Calculations on an In atom (bonded to 4 O; 3.07 Å from the defect) at an O vacancy with one H 3.6 Å away (charge -1; as H on metal; the missing O was bonded to 3 In; the metals nearest to the vacant site are Ga at 1.7 Å, In at 1.7 Å, In at 2.3 Å, In at 3.1 Å and In at 3.1 Å) in amorphous 3:1:1 indium-gallium-zinc oxide with LAK on r2SCAN geometries (remark: such values missed their lab check, which had only other elements; a learned potential made the glass; it may ionize in a larger cell; metals trap two of the electrons, and in HSE06 such forms are almost never as stable as charge +1) yield a quadrupole coupling C_Q of ¹¹⁵In of 255 MHz.

Calculations on an In atom (bonded to 6 O; to 5 O without the defect; 2.72 Å from the defect) at interstitial H (charge -1; as a hydroxyl; nearest metals Ga at 2.4 Å, In at 2.6 Å, In at 2.7 Å, In at 2.7 Å and In at 3.2 Å) in amorphous In-Ga-Zn oxide (In:Ga:Zn = 10:1:1) with HSE06 on r2SCAN geometries (remark: such values missed their lab check, which had only other elements; a learned potential made the glass; metals trap two of the electrons, and in HSE06 such forms are almost never as stable as charge +1; includes a lasting rearrangement of the glass) yield a quadrupole coupling C_Q of ¹¹⁵In of 193 MHz.

With HSE06 on r2SCAN geometries, we obtain for an In atom (bonded to 5 O and 1 H; to 6 O without the defect; 2.29 Å from the defect) at an O vacancy holding two H (charge +2; as one H on metal and a hydroxyl; the missing O was bonded to 3 In; nearest metals In at 2.0 Å, In at 2.3 Å, In at 2.7 Å, Zn at 2.8 Å and In at 3.5 Å) in amorphous In-Zn mixed oxide with a molar In-to-Zn ratio of 5:1 (remark: such values missed their lab check, which had only other elements; a learned potential made the glass) a quadrupole coupling C_Q of ¹¹⁵In of -336 MHz.

Calculations on an In atom (bonded to 6 O; 3.64 Å from the defect) at an O vacancy (charge +2; the missing O was bonded to 1 Ga and 3 Zn; nearest metals Ga at 1.8 Å, Zn at 2.0 Å, Zn at 2.3 Å, Zn at 2.5 Å and Ga at 2.9 Å) in amorphous 1:1:4 indium-gallium-zinc oxide with HSE06 on r2SCAN geometries (remark: such values missed their lab check, which had only other elements; a learned potential made the glass) yield a quadrupole coupling C_Q of ¹¹⁵In of -242 MHz.